| formula | case | theory | remark | Zr 3d5/2 XPS binding energy referred to the vacuum level of the surface before adsorption and calibrated to a single measured peak [eV] |
|---|---|---|---|---|
| ZrO₂(-111) (monoclinic, hydroxylated, bridging OH at 4.5 nm⁻²) | Zr atom (in C7H12NOZr; bonded to O, N and 5 C, and to 2 O of the surface) of the adsorbed product of the step O-Zr(C5H5)(NMe2)2* + H2O → O-Zr(C5H5)(NMe2)(OH)* + HNMe2 (earlier: ZrCp(NMe2)3 binds at O-H and loses NMe2 as HNMe2), surface concentration Γ = 0.75 nm⁻² | PBEsol ΔSCF on r2SCAN+rVV10 geometries | its lab check passed, but had no case like this; its calibration, in a metal, may not carry over; the product may have lower forms; less sure for a transition metal in a compound | 185.61 |